Simulation summary

alpha-quartz SiO2 [P3221], vacancy-F pair (V(Si)–F(O)), charge -3, atom: O with 1 Si at 1.54 Å, 1.8 Å from the defect; PBEsol ΔSCF on r2SCAN geometries (remark: such values missed their lab check; an unsure alignment); core-level O 1s binding-energy shift (relative to the perfect crystal) -6.10 eV
unimolecular decomposition of CoCl2(OH)(g) to CoCl(OH)(g) and Cl(g); ωB97M-V//ωB97X-D3(BJ) (remark: not checked against measurements); bond dissociation energy at 0 K 1.84 eV
amorphous Si3N4, surface groups: 4.3 NH2/nm² + 4.3 NH/nm², reaction N-H* + HBpin → N-B(pin)* + H2 (HBpin = pinacolborane), in-plane cell area 1.16 nm², pressure of the gas 10 Pa; transition-state theory on r2SCAN+rVV10 (remark: this method missed its lab check on sticking probabilities; its edge-sharing tetrahedra may be unusually reactive; one patch of a glass that a learned potential made; the slab has a lower form); log10 of the net rate per site in s⁻¹, ignoring competing reactions (150 °C) -1.9; log10 of the net rate per site in s⁻¹, ignoring competing reactions (250 °C) -1.9; log10 of the net rate per site in s⁻¹, ignoring competing reactions (350 °C) -1.9; log10 of the net rate per site in s⁻¹, ignoring competing reactions (450 °C) -1.9
a-In–Ga–Zn–O with cation ratio In:Ga:Zn = 1:4:1, O atom (bonded to 3 Ga at 1.86 to 1.90 Å), no defects, quench #1; LAK on r2SCAN geometries (remark: such values missed their lab check; a learned potential made the glass); quadrupole coupling C_Q of ¹⁷O 4.95 MHz
t-ZrO2 (110) slab in vacuum (P42/nmc, 6 cation layers), (a, b, c) = (3.6, 3.6, 5.2) Å for indexing, 2:1 F-for-O exchange on both faces, 1 O replaced per face per 26 Å² cell; r2SCAN+rVV10 (remark: not checked against measurements; it may have no barrier to the lower form; only metastable); surface energy (mean of both faces, relative to the crystal and free HF and H2O at 0 K) 0.48 J/m²; energy relative to the bulk monoclinic (P21/c) phase and free HF and H2O at 0 K 192.5 meV per cation; energy change from the bare film (per O replaced by 2 F, taking up HF and giving off H2O, negative if favorable) -2.739 eV; energy above the lowest structure found for this film 119 meV per cation; magnitude of the difference between its faces' vacuum levels 0.05 eV; change in ionisation energy from the bare film (from the bulk band edge, mean of both faces) 0.42 eV
m-ZrO2 (space group P21/c) with substitutional Ta at 12.5% of cation sites and N at 6.25% of anion sites, cell and ions relaxed to zero stress, single Zr28Ta4O60N4 SQS cell; HSE06 on r2SCAN+rVV10 geometries (remark: not checked against measurements); theoretical band gap (counting any defect levels) 4.41 eV
gas-phase ion-pair formation e⁻ + Ge(OH)(dmap) → Ge(dmap)⁺ + OH⁻ + e⁻, dmap: 1-dimethylamino-2-propoxo; ωB97M-V//ωB97X-D3(BJ) (remark: not checked against measurements); thermochemical threshold energy at 0 K 7.89 eV
wurtzite Al0.75Sc0.25N with 16.7% Ga on the cation sublattice, ε = -1% (biaxial), (0001) film, Al28Sc12Ga8N48 SQS supercell, collective wurtzite-to-wurtzite inversion via the layered-hexagonal geometry; DFT-r2SCAN; spontaneous polarization (half the charge switched along c) 124.7 μC/cm²
defect complex of an oxygen vacancy and an added chlorine atom near the a-Al2O3/a-In3GaZn2O8 heterointerface, at a depth of 0.4 Å in amorphous In3GaZn2O8 from interface 1; HISS (remark: one site in one model; not checked against measurements); binding energy (positive if bound) relative to a free Cl atom (charge +1 before and after) 4.66 eV
rock-salt ZrN [Fm-3m], C migration by the vacancy mechanism, path: the lowest for long-range travel, on N's site, paired with a vacancy of N; DFT-PBEsol (remark: not checked against measurements); migration barrier 4.73 eV
gas-phase dissociation PCl2(OEt) → PCl(OEt) + Cl; ωB97M-V//ωB97X-D3(BJ) (remark: not checked against measurements); bond dissociation energy at 0 K 3.64 eV
(001)-oriented SrIrO3/P4mm-KNbO3/SrIrO3 heterostructure with IrO2-terminated electrodes under short-circuit boundary conditions, 17 cation planes thick, ending in KO, cubic perovskite SrIrO3 strained to fit the film, abrupt single-domain model, at the interface that the polarization points toward; r2SCAN+rVV10 (remark: not checked against measurements); areal density of contacts from the film's O to the electrode's Ir 6.3 per nm²; shortest length of contacts from the film's O to the electrode's Ir 1.97 Å; mean length of contacts from the film's O to the electrode's Ir 1.97 Å; areal density of contacts from the film's K to the electrode's O 25.4 per nm²; shortest length of contacts from the film's K to the electrode's O 2.89 Å; mean length of contacts from the film's K to the electrode's O 2.89 Å
amorphous In-Ga-Zn oxide (In:Ga:Zn = 1:1:4), Ga atom (bonded to 4 O; 3.56 Å from the defect) at interstitial H (charge -1; as H on metal; nearest metals Zn at 1.7 Å, In at 2.0 Å, Zn at 2.4 Å, Zn at 3.1 Å and Ga at 3.3 Å); HSE06 on r2SCAN geometries (remark: such values missed their lab check; a learned potential made the glass; usually not the lowest form at this charge); quadrupole coupling C_Q of ⁷¹Ga 22.4 MHz
NH adsorbed on the Ir(111) surface with 7.8 preadsorbed NH per nm², simulation cell of 1.03 nm² in the surface plane; rev-vdW-DF2 (remark: this method missed its lab check on clean surfaces); formation energy (against NH3(g) and H2(g)) 1.07 eV; change in adsorption energy from the clean surface (positive if weaker) 1.28 eV
OH/H-terminated Ge(100)-(2×1) (one of each per dimer, all OH on the same side of the dimer row), band of the rock of CH3 bonded to C (mixed with the rock of CH2 bonded to C and N; the 3rd highest in wavenumber of 3 such; one mode per cell) at the reacting site after the step O-H* + Hf(NEtMe)4 → O-Hf(NEtMe)3* + HNEtMe, lateral cell size 1.3 nm²; DFT-PBEsol (remark: the product may have lower forms); harmonic wavenumber 776 cm-1
Al4Ca [I4/mmm], interstitial Ca; r2SCAN + defect scattering theory (remark: not checked against measurements; less reliable, as a host atom has left its site); residual resistivity in the dilute limit (averaged over directions) 24.1 μΩ cm per at.%; residual resistivity in the dilute limit (along a) 14.7 μΩ cm per at.%; residual resistivity in the dilute limit (along c) 42.9 μΩ cm per at.%
low-density non-crystalline InGaZnO4 (mass density 5.24 g/cm³), Ga atom (neighbours O at 1.86, 1.88 and 1.88 Å; H at 1.57 Å; nearest metal Zn at 2.96 Å; 1.57 Å from the defect) at an O vacancy holding one H (charge 0; as H on metal; the missing O was bonded to 2 Ga and 2 Zn; nearest metals Ga at 1.7 Å, Zn at 2.5 Å, Ga at 2.9 Å, In at 3.3 Å and Zn at 3.5 Å); HSE06 on r2SCAN geometries (remark: not checked against measurements; a learned potential made the glass; this method's Ga and In couplings were 30 to 70% too small in two measured radicals; the isotropic part lacks core polarization; this form is never the stable one in HSE06); isotropic ⁶⁹Ga hyperfine coupling 54.6 MHz; principal ⁶⁹Ga hyperfine value (smallest in size) 51.7 MHz; principal ⁶⁹Ga hyperfine value (middle in size) 51.9 MHz; principal ⁶⁹Ga hyperfine value (largest in size) 60.3 MHz
one zirconium atom on free-standing monolayer 1H-WS2 with one tungsten vacancy, adsorbed state, relaxed; r2SCAN+rVV10; Bader charge of Zr 1.91 e; Hirshfeld moment of Zr 0.00 μB; net spin moment 0 μB; shortest Zr-S distance 2.51 Å; shortest Zr-W distance 3.21 Å
amorphous HfO2 with 6.7 OH per nm², tris(dimethylamino)(methyl)silane adsorbed, 1.19 nm² cell; transition-state theory on rev-vdW-DF2//r2SCAN+rVV10 (remark: not checked against measurements; one patch of a glass that a learned potential made); Arrhenius activation energy of molecular desorption (250 °C) 0.93 eV; log10 of the rate constant of molecular desorption in s⁻¹ (150 °C) 8.6; log10 of the rate constant of molecular desorption in s⁻¹ (250 °C) 10.8; log10 of the rate constant of molecular desorption in s⁻¹ (350 °C) 12.2
a-In–Ga–Zn–O with cation ratio In:Ga:Zn = 1:2:1, Zn atom (bonded to 4 O; 3.55 Å from the defect) at an O vacancy holding one H (charge +1; as H on metal; the missing O was bonded to 1 In, 1 Ga and 1 Zn; nearest metals Ga at 1.8 Å, In at 2.1 Å, Zn at 2.5 Å, Ga at 2.8 Å and Zn at 3.4 Å); DFT-r2SCAN (remark: not checked against measurements; a learned potential made the glass; without the cell's charged background, about 0.2 eV higher per unit of positive charge; with the core hole its sign may differ); initial-state Zn 1s binding-energy shift (relative to its element's mean in the defect-free film) -0.07 eV; initial-state Zn 1s binding-energy shift (relative to the same atom without the defect) 0.14 eV
a-Al2O3 (7.2 OH/nm²), reaction OH* + iPrOH → OiPr* + H2O (iPrOH = isopropanol), lateral cell area: 1.11 nm²; HSE06-D3(BJ)//r2SCAN+rVV10 (remark: r2SCAN+rVV10 missed its lab check on barriers; one patch of a glass that a learned potential made; the slab has a lower form); activation barrier (from the adsorbed state) 1.02 eV; transition-state energy (relative to the separated reactants) -0.17 eV
GaEt3 adsorbed on a free monolayer of MoS2, with one top S in 16 missing, molecular adsorption, coverage 0.72 nm⁻²; r2SCAN+rVV10 (remark: not checked against measurements); adsorption energy (negative if bound) -0.75 eV
BO* dissociation to B* and O* on the Al-terminated θ-CuAl2(001) surface; optB88-vdW//rev-vdW-DF2 (remark: not checked against measurements); reaction energy (each species adsorbed separately) -0.74 eV
bare C54-TiSi2(001), reaction MoCl5 → MoCl3* + Cl* + Cl* (in which further bonds part too), 1.57 nm² cell; r2SCAN+rVV10 (remark: other bonds change too; the slab has a lower form); Bader charge of the reacting Ti atom at the transition state 1.38 e; Bader charge of the reacting Si atom at the transition state -0.44 e; Bader charge of the reacting Mo atom at the transition state 1.18 e; Bader charge of the reacting Cl atom at the transition state -0.63 e
gaseous FeI2(CO)4⁺, doublet, rearranged, cation of: tetracarbonyldiiodoiron; ωB97X-D3(BJ); Hirshfeld charge on the Fe atom -0.01 e; Hirshfeld charge on each I atom 0.17 e; Hirshfeld spin population on the Fe atom 0.03; Hirshfeld spin population on each I atom 0.48
a single Al adatom on Al(111) with Co in a quarter of its top layer; DFT-PBEsol (remark: not checked against measurements; the search for paths was incomplete; a lower route may have been missed; the adatom is partly embedded, or the surface buckles under it; probably depends on the cell's size; the clean slab's structure differs between functionals; the added element's arrangement is assumed); hopping diffusion barrier in the second easiest direction 1.530 eV
a-Ta2O5 (4.7 OH/nm²), reaction C4H10O3P* + H2O → BuPO3H2 + OH* at a full inhibitor layer of butylphosphonic acid (bound by BuPO3H2 + OH* → PC4H10O3* + H2O; 4.7 per nm²), in-plane cell area 1.27 nm², pressure of the gas 10 Pa; transition-state theory on HSE06-D3(BJ)//r2SCAN+rVV10 (remark: r2SCAN+rVV10 missed its lab check on layers' densities and losses; a higher saddle may lie on the way; no saddle was found; one patch of a glass that a learned potential made; the barrier from the intact adsorbed state is unknown; the loss may only thin the layer; the reference surface relaxed to a lower form; the slab has a lower form); log10 of the net rate per site in s⁻¹, ignoring competing reactions (150 °C) -9.3; log10 of the net rate per site in s⁻¹, ignoring competing reactions (250 °C) -5.7; log10 of the net rate per site in s⁻¹, ignoring competing reactions (350 °C) -3.3; log10 of the net rate per site in s⁻¹, ignoring competing reactions (450 °C) -1.5
the gas-phase ligand exchange Sc(N(CH3)2)3 + AlH3 → ScH(N(CH3)2)2 + AlH2(N(CH3)2); PBE0-D3(BJ)//ωB97X-D3(BJ) (remark: not checked against measurements); reaction enthalpy at 298 K 1.5 kJ/mol
pristine molybdenum (110) substrate, C atom (bonded to H, O and C, and to Mo of the surface) of intact adsorbed benzaldehyde, surface coverage 0.89 nm⁻²; r2SCAN+rVV10; bond length C-H 1.11 Å; bond length C-O 1.36 Å; bond length C-C 1.45 Å; bond length C-Mo (to the surface) 2.35 Å; height above the adsorbate-free surface's top heavy atom 2.0 Å
antiparallel bilayer of SnS2 on H-MoTe2 sliding from AbA BaC to AbA CbA stacking, site order bottom to top, uppercase = anion, coherently strained layers; optB86b-vdW (remark: not checked against measurements; rough, as the gap is nearly or fully closed; sensitive to the choice of valence shells); interlayer binding energy (in AbA BaC stacking) 23.38 meV/Å²; sliding barrier (out of AbA BaC stacking) 25.08 meV per unit cell; sliding barrier per area (out of AbA BaC stacking) 2.250 meV/Å²; sliding barrier (out of AbA CbA stacking) 18.12 meV per unit cell; peak interlayer shear stress (out of AbA BaC stacking) 529 MPa
EtCpH adsorbed on Ni/Si-terminated NiSi(111), EtCpH: 1-ethylcyclopentadiene; detailed balance with unit sticking on optB88-vdW//rev-vdW-DF2 (remark: the same calculation in rev-vdW-DF2 missed its lab check on binding energies); log10 of the desorption rate constant in s⁻¹ (200 °C) -1.4; log10 of the desorption rate constant in s⁻¹ (300 °C) 2.2; log10 of the desorption rate constant in s⁻¹ (400 °C) 4.7
MoF4 surface species on a Mo3Si(110) slab with silicon termination; detailed balance with unit sticking on rev-vdW-DF2 (remark: this method missed its lab check on binding energies; a bond is so stretched that an adsorbate may be little more than its pieces); log10 of the desorption rate constant in s⁻¹ (200 °C) -16.4; log10 of the desorption rate constant in s⁻¹ (300 °C) -10.3; log10 of the desorption rate constant in s⁻¹ (400 °C) -6.0